We ran HSE on Si-XII (remark: doubtful: the gap is so narrow that the bands may be crossed or inverted) and found that its calculated band gap is 0.13 eV. Experimentally, Si (phase not stated) has a band gap of 1.12 eV (indirect, intrinsic).

We ran PBE+D3(BJ) on a 2D form of BiTeI (P3m1) (3 monolayers) and found that its calculated band gap is 0.87 eV. Experiment gives bulk BiTeI (P3m1) an optical gap of 0.39 eV (295 K, absorption).

When the (100) surface plane of ordered In0.75Ga0.25Te0.5Se0.5 (C2) (12.2 Å thick film) is calculated with HSE (remark: doubtful: the cells may differ in a second way, such as a distortion that only some of them made, so their differences needn't come from the stated change), the calculated band gap is 0.96 eV.

We ran HSE06@PBE on KPd2O3 (R-3m) and found that its calculated band gap is 1.67 eV.

We ran GGA-PBE on the (100) surface plane of HfO2 (P42/nmc) (7.2 Å thick film) and found that its calculated band gap is 3.69 eV. In the lab, bulk HfO2 (monoclinic, P21/c) shows a band gap of 5.8 eV.

We ran HSE06@PBE on a 2D form of ordered W0.5Mo0.5Te2 (Pmma) (1-layer-thick film) and found that its calculated band gap is 1.62 eV.

We ran rSCAN on ordered ScAl0.25Ga0.75O3 (R3) and found that its calculated band gap is 4.67 eV.

When a 2D form of BiSbTe3 (R3m) (3 monolayers) is calculated with PBE0@PBE, the calculated band gap is 0.96 eV.

When the (010) surface of Ca2SnGe (Amm2) (7.1 Å film) is calculated with optB88-vdW, the calculated band gap is 0.00 eV.

We ran r²SCAN+rVV10 on a 2D form of 1T-HfS2 (P-3m1) (5 monolayers) and found that its calculated band gap is 1.31 eV. Measurements on HfS2 (P-3m1) find a band gap of 1.96 eV (n-type).

When the (001) surface plane of C49-TiSi2 (5.3 Å thick film) is calculated with DFT-LDA, the calculated band gap is 0.00 eV. Experimentally, bulk TiSi2 (C49, Cmcm) has a band gap of 0 eV (metallic, no gap).

When the (11-20) surface of MgZn3S2Se2 (P3m1) (9.8 Å film) is calculated with GGA-PBEsol, the calculated band gap is 2.24 eV.